First-principles data

r2SCAN run on tetragonal FePtPdNi5 [#123], substitutional cobalt impurity at the nickel site (Co_Ni) (next to 4 Fe and 8 Ni), 1 in 20 finished: substitution energy = 0.2 eV
HSE06 run on monoclinic Co5Al6 [#12], substitutional nickel impurity at the cobalt site (Ni_Co) (14-fold site), 1 in 15 finished: substitution energy = -0.4 eV
HSE06 run on triclinic TiNb5C2N4 [#1], substitutional oxygen impurity at the carbon site (O_C) (next to 6 Nb), 1 in 8 (remark: doubtful: it includes the strain energy of another functional's geometry) finished: substitution energy = -2.4 eV
HSE06 run on tetragonal HfTiCu2Ge4 [#99], substitutional tungsten impurity at the titanium site (W_Ti), 1 in 4 finished: substitution energy = 1.5 eV
PBEsol run on CdGa5Al5O16 [Cm], Sn substituting for Ga (site 3 of 4), 1 in 5 finished: substitution energy = 2.6 eV
HSE06 run on Ta2Ru3Pd3 [Pmmm], Zn substituting for Pd (next to 2 Pd, 6 Ru and 4 Ta), 1 in 12 finished: substitution energy = 0.3 eV
MS-B86bl run on rhombohedral Nb2V3Fe [#166], substitutional osmium impurity at the iron site (Os_Fe), 1 in 4 (remark: doubtful: it includes the strain energy of another functional's geometry) finished: substitution energy = -0.9 eV
PET-MAD-S 1.6 (machine-learned potential) run on monoclinic TiMo3STe7 [#6], substitutional chlorine impurity at the tellurium site (Cl_Te) (site 1 of 7), 1 in 14 (remark: doubtful: it includes the strain energy of another functional's geometry) finished: substitution energy = -0.1 eV
r²SCAN+SOC run on Ba2SiTe4 [P21/m], Sr substituting for Ba (site 2 of 2), 1 in 8 finished: substitution energy = 0.6 eV
LDA run on CdClI, Br substituting for Cl in a sheet, 1 in 12 finished: substitution energy = 0.2 eV
TM run on D024 ZrPt3 [#194], substitutional tantalum impurity at the zirconium site (Ta_Zr) (site 2 of 2), 1 in 8 (remark: doubtful: it includes the strain energy of another functional's geometry) finished: substitution energy = 1.7 eV
MS0 run on trigonal ZrSn4S7Se3 [#156], substitutional iodine impurity at the selenium site (I_Se) (site 1 of 3), 1 in 9 (remark: doubtful: it includes the strain energy of another functional's geometry) finished: substitution energy = 0.5 eV
HSE06 run on Hf3NbAl2C2 [P3m1], Ge substituting for Al (next to 6 Al, 3 Hf and 3 Nb), 1 in 8 finished: substitution energy = -0.3 eV
optPBE-vdW run on SnGeSi3 [R-3m], Bi substituting for Sn, 1 in 6 (remark: doubtful: it includes the strain energy of another functional's geometry) finished: substitution energy = 1.2 eV
PBEsol run on triclinic InAl5P4Sb2 [#1], substitutional tellurium impurity at the phosphorus site (Te_P) (site 2 of 4), 1 in 12 finished: substitution energy = 1.0 eV
TM run on trigonal ScNiAl [#157], substitutional germanium impurity at the aluminum site (Ge_Al), 1 in 9 (remark: doubtful: it includes the strain energy of another functional's geometry) finished: substitution energy = -0.8 eV